Calculated properties

Calculations on bilayer α-In2Se3 with AbBcA BaCcB stacking (tetrahedral sides facing away from each other) (biaxially strained by -4%, stacking written from the bottom layer up, anion sites capitalized) with r2SCAN+rVV10 (remark: not checked against measurements; a layer's own planes slip at some shifts, so it may keep its form only by symmetry) yield a d_int (distance between the layers' facing atomic planes) of 3.151 Å, a potential step ΔV (upper minus lower vacuum) of 12.7 mV, an in-plane rigid-layer mode frequency of 11.1 cm^-1, an interlayer breathing mode frequency in the rigid-layer approximation of 20.9 cm^-1, a mean on-site electrostatic potential of the top layer with respect to that of the bottom layer of 13.0 mV and a 2D electron density lost by the bottom layer to the top layer of -0.40 ×10¹² cm⁻².

Calculations on monolayer ZrS2 on monolayer GaSe (parallel, AbbA BcA stacking) (stacking written from the bottom layer up, anion sites capitalized, lattice mismatch fully accommodated by strain) with r2SCAN+rVV10 (remark: not checked against measurements) yield a d_int (distance between the layers' facing atomic planes) of 3.152 Å, a potential step ΔV (upper minus lower vacuum) of -55.9 mV, an in-plane rigid-layer mode frequency of 16.2 cm^-1, an interlayer breathing mode frequency in the rigid-layer approximation of 32.6 cm^-1 and a 2D electron density lost by the bottom layer to the top layer of 1.87 ×10¹² cm⁻².